DFT results

| compound | system | theory | harmonic average of the effective mass of holes over crystal directions [m_0] |
|---|---|---|---|
| S2Se4Sn3 | 2D sheet | r²SCAN | 0.417 |